First-principles data

*RhF2 → *RhF + *F on the Al/Rh-terminated RhAl(110) facet; harmonic transition-state theory on r²SCAN+rVV10//rev-vdW-DF2 (remark: the same calculation in rev-vdW-DF2 missed its lab check on barriers; further bonds break past the saddle); log10 of the forward rate constant in s⁻¹ (200 °C): 7.0; log10 of the forward rate constant in s⁻¹ (300 °C): 8.2; log10 of the forward rate constant in s⁻¹ (400 °C): 8.9; log10 of the backward rate constant in s⁻¹ (300 °C, per site at unit coverages): 8.6
Si substituting for Ti in amorphous Ti42C17N41, mean across local environments, one per site; RPBE on r²SCAN geometries (remark: not checked against measurements; a learned potential made the glass; some hops end in hardly any well; some hops differ from the host atom's; sites were chosen for an easy hop of the host's atom); activation energy of the vacancy hop relative to Ti's own (barrier difference less binding): -0.41 eV